Computed values

Calculations on Cd4Mn5SbTe8 [I-4m2] with r2SCAN+rVV10, quasi-harmonic to first order yield an orientationally averaged coefficient of linear thermal expansion α at 300 K from r2SCAN with van der Waals interactions of 3.5 ppm/K, an average linear thermal expansion coefficient from 300 to 1000 K calculated with r2SCAN of 4.0 ppm/K, a thermodynamic Gruneisen parameter γth at T = 300 K from the r2SCAN meta-GGA of 0.36 and an isochoric temperature derivative of pressure at 300 K from r2SCAN of 0.44 MPa/K.